Simulation summary

[DFT-r2SCAN] aluminum nitride (AlN) (space group P6_3mc, No. 186), ordered alloy formed by replacing 1 out of every 2 Al atoms with B, wurtzite, charge-neutral AlBN2 supercell, space group P3m1, B occupying entire (0001) planes, uniaxial tension along [0001], other stress components relaxed: σ_true (tension, ε = 15%) = 57.1 GPa, σ_true (tension, ε = 16.2%) = 56.1 GPa, σ_true (tension, ε = 17.5%) = 53.9 GPa
[DFT-PBEsol] cobalt disilicide (CoSi2), densely packed, square-faceted A step on the (111) facet, fluorite phase, stoichiometric monolayer step from vicinal (113), unreconstructed 5.4 Å terraces topped by an intact Si-Co-Si triple layer, edge termination ranked second in stability by PBEsol at the middle of the chemical potential range, its most undercoordinated atom Si with 5 neighbors (remark: such dipoles came out smaller than the few measured ones): step-edge dipole p_step per unit cell along the step (positive if the work function drops) = 0.108 D
[HSE06 on r2SCAN geometries] a-InGaZnO4 at a low density of 5.24 g/cm³, O atom (bonded to 2 In and 2 Zn; 2.70 Å from the defect) at an O vacancy holding one H (charge +1; as H on metal; the missing O was bonded to 1 In, 1 Ga and 1 Zn; nearest metals Zn at 1.8 Å, In at 2.0 Å, Ga at 2.8 Å, Zn at 3.0 Å and Zn at 3.3 Å) (remark: such values missed their lab check; a learned potential made the glass; the structure isn't a minimum in HSE06): ¹⁷O QCC (C_Q) = -1.77 MHz
[r2SCAN+rVV10] RuCpEt(CO)2 adsorbed on β-Si3N4(0001) with 6.0 F and 6.0 NH per nm², coverage 0.67 per nm², intact: closest-contact distance between adsorbate C and surface H atoms not bonded to each other = 2.47 Å, maximum adsorption-induced Ru–C bond length change = 0.015 Å
[rev-vdW-DF2] reaction MoO2(CH3C(O)CC(CH3)O)(acac)* → MoO2(acac)* + CH3C(O)CC(CH3)O* on Mo(110), acac: acetylacetonate (remark: the barrier may be too low, as DFT didn't follow the whole path; the barrier may be far too high, as the path may not begin at the reactant's lowest pose): molybdenum-oxygen distance in the activated complex (bond being broken) = 3.18 Å, modulus of the imaginary harmonic frequency of the transition structure on a rigid slab = 42 cm⁻¹, total net Bader charge of the adsorbed species in the TS geometry = -4.11 e, ZPE correction to E_a,fwd = -0.02 eV
[DFT-HSE06] wurtzite AlN with Sb on 4.17% of the cation sites, stress-free, one quasi-random Al46Sb2N48 cell, single domain (remark: the same calculation in r2SCAN+rVV10 missed its lab check): d33 = 4.1 pm/V, d31 = -1.8 pm/V, d15 = -1.9 pm/V, effective piezoelectric coefficient d33,f of a clamped film along c = 3.07 pm/V
[scalar-relativistic CCSD(T)] an isolated pair of neutral He and Ga atoms, lowest electronic state found, relative to the separate atoms (remark: not checked against measurements): V(r = 0.3 Å) = 523.0 eV, V(r = 0.35 Å) = 356.5 eV, V(r = 0.4 Å) = 254.0 eV, V(r = 0.45 Å) = 187.8 eV, V(r = 0.5 Å) = 142.7 eV, V(r = 0.6 Å) = 85.82 eV
[harmonic transition-state theory on RPBE//rev-vdW-DF2] the reaction Al(CH3CH(CH2)CH3)(Me-amd)* → Al(Me-amd)* + CH3CH(CH2)CH3* on Al/Sc-terminated Al3Sc(111), Me-amd: N,N'-dimethylacetamidinate: log10(k_f/s⁻¹) at 200 °C = 5.1, log10(k_f/s⁻¹) at 300 °C = 6.7, log10(k_f/s⁻¹) at 400 °C = 7.9, log10 of the reverse rate constant in s⁻¹ at 300 °C, per site at unit coverages = 11.4
[rev-vdW-DF2] reaction Ti(CH3)Cl3* + Si* → Ti(CH3)Cl2* + SiCl* on Si-terminated C54-TiSi2(111) (remark: this method missed its lab check; the surface itself rearranges; the barrier may be too low, as DFT didn't follow the whole path): activation energy relative to the separately adsorbed reactants = 0.54 eV
[DFT-r2SCAN] CdS (space group P63mc), Hg on Cd's site at the I2 stacking fault on (0001), charge 0: Q_Bader(Hg), site nearest the fault plane = 0.60 e, nearest-neighbour distance of Hg at the site closest to the fault plane = 2.566 Å, mercury Bader net charge away from the fault (bulk-like site) = 0.60 e, nearest-neighbor distance of Hg far from the fault = 2.567 Å, V_rel (far from the fault) = 1.3 Å3
[r2SCAN-D4//ωB97X-D3(BJ)] gas-phase dissociative ionization e⁻ + WO2(NMe2)2 → WO(NMe2)2⁺ + O + 2 e⁻ (remark: not checked against measurements): thermochemical onset at 0 K = 13.56 eV
[DFT-PBEsol] anatase TiO2 with 4 Al for Ti and 4 Ta for Ti in 8 formula units, lowest arrangement found, stress-free, space group P2/c, the ideal anatase cell's axes a ≤ b (remark: the same calculation in r2SCAN+rVV10 missed its lab check): frequency of the soft mode polarized along a = 299 cm⁻¹, soft-mode frequency along the b axis = 299 cm⁻¹, c-axis soft-mode frequency = 362 cm⁻¹, soft-mode share of the a-axis lattice permittivity = 0.16, proportion of the ionic dielectric response along b arising from the soft phonon = 0.16, soft-mode fraction of the ionic dielectric constant along c = 0.54
[DFT-r2SCAN] amorphous gallium zinc oxide (Ga:Zn = 1:2 in atomic ratio) with interstitial hydrogen, -1 charge state, OH with O bonded to Zn×3 (1.92/2.01/2.09 Å), d(H···O) = 1.42 Å to the next O (remark: a learned potential made the glass; this method's wavenumbers just missed their lab check): O-H stretching vibration wavenumber without anharmonic correction = 2323 cm⁻¹, interatomic distance of the O–H bond = 1.038 Å, Bader charge of the hydrogen atom = 0.62 e
[rev-vdW-DF2] the reaction CCCC* → 2 C2* on Si-terminated tetragonal WSi2(112) (remark: the saddle has no imaginary mode on a rigid slab; the surface itself rearranges): C–C distance at the transition state (breaking bond) = 2.82 Å, total net Bader charge of the adsorbed species in the TS geometry = -4.65 e, ZPE correction to E_a,fwd = -0.11 eV
[PBE0-D3(BJ)] the gas-phase reaction AsPhCl2 → AsCl2 + Ph (remark: not checked against measurements): bond dissociation enthalpy at 298 K = 293.6 kJ mol⁻¹, reaction entropy ΔS_r (298 K, 1 bar) = 181 J/(mol K)
[DFT-r2SCAN] N dopant at the O site of amorphous In-Zn-O with cation ratio In:Zn = 2:1, O site, d(O–Zn) = 1.94, 2.03 Å and d(O–In) = 2.19, 2.20 Å in the defect-free cell, E_F = E_CBM, chemical potentials from ½N2 and ½O2 (remark: a learned potential made the glass; not checked against measurements, and a related check on crystals missed; one site in one model; in a larger cell the conduction band may take its electrons): defect formation energy, q = -1 = 4.44 eV
[HSE06-D3(BJ)//r2SCAN+rVV10] a-SiO2 slab with 4.1 surface OH per nm², methanethiol adsorbed, in-plane cell area 1.45 nm² (remark: not checked against measurements; one patch of a glass that a learned potential made; the slab has a lower form): adsorption energy for molecular (undissociated) adsorption, negative if favourable = -0.76 eV
[a collision-limit estimate on ωB97M(2)//PBE0-D3(BJ)] the gas-phase reaction InMe2(NEt2) → InMe(NEt2) + Me (remark: not checked against measurements): upper-bound log10 k(p→∞) at 200 °C, with k in s⁻¹ = -11.5, upper-bound log10 k(p→∞) at 300 °C, with k in s⁻¹ = -6.2, upper-bound log10 k(p→∞) at 400 °C, with k in s⁻¹ = -2.5
[ωB97X-D3(BJ)] gaseous ZrCpBr2⁻, triplet, anion of: dibromo(cyclopentadienyl)zirconium (remark: a ground state's spin is unsure): Hirshfeld charge of the zirconium atom = 0.18 e, Hirshfeld fragment charge of Cp = -0.39 e, Hirshfeld (stockholder) charge of each Br atom = -0.40 e, Hirshfeld spin on Zr = 1.49, Hirshfeld spin density on the cyclopentadienyl ligand = 0.38, Hirshfeld spin population on each Br atom = 0.07
[r2SCAN+rVV10] wurtzite GaN with In on 25% of the cation sites, stress-free, one quasi-random Ga36In12N48 cell, uniform polarization reversal through the layered hexagonal structure (remark: not checked against measurements): barrier height for polarization switching = 439.1 meV per formula unit, total energy change on polarization reversal with the dopant configuration frozen = 0.7 meV per formula unit, c-axis spontaneous polarization, half the polarization change on switching = 126.2 μC/cm2
[harmonic transition-state theory on RPBE//rev-vdW-DF2] the reaction AlH(Me-amd)* → AlH* + Me-amd* on Ru(0001), Me-amd: N,N'-dimethylacetamidinate: log10(k_f/s⁻¹) at 200 °C = -6.3, log10(k_f/s⁻¹) at 300 °C = -3.4, log10(k_f/s⁻¹) at 400 °C = -1.4, log10 of the reverse rate constant in s⁻¹ at 300 °C, per site at unit coverages = 9.3
[scalar-relativistic Hartree-Fock] free pair of neutral neon and tantalum atoms, lowest electronic state found, unrestricted calculation (remark: unlike r2SCAN's): excess of α over β electrons at an interatomic distance of 1.1 Å = 3, excess of α over β electrons at an interatomic distance of 1.2 Å = 3, excess of α over β electrons at an interatomic distance of 1.8 Å = 5, excess of α over β electrons at an interatomic distance of 2 Å = 5, excess of α over β electrons at an interatomic distance of 2.2 Å = 5, excess of α over β electrons at an interatomic distance of 2.4 Å = 5
[r2SCAN+rVV10] a-Al2O3 slab with 7.2 surface OH per nm², reaction [C2H3O2]* + Mo(PhEt)2 → [C2H3O2]Mo(PhEt)* + PhEt (Mo(PhEt)2 = bis(ethylbenzene)molybdenum) at a full inhibitor layer of acetic acid (bound by AcOH + OH* → C2H3O2* + H2O; 5.4 per nm²), less one molecule per cell,, in-plane cell area 1.11 nm² (remark: an unconfirmed saddle; one patch of a glass that a learned potential made; the reference layer relaxed to a lower form; the slab has a lower form): reacting Mo-O distance at the transition state = 2.62 Å, minimum reacting Mo-C separation at the transition state among 6 = 2.26 Å, d(Mo–C)_TS, longest of 6 reacting pairs = 2.98 Å
[r2SCAN+rVV10 on rescaled rev-vdW-DF2 geometries] Mo in place of one Ti atom 2.2 Å below the Ti(0001) surface (remark: the same calculation in rev-vdW-DF2 missed its lab check on pure metals; magnetic, but relaxed without spin): substitutional energy of Mo at the Ti site (μ_Mo and μ_Ti from the pure solids) = 0.45 eV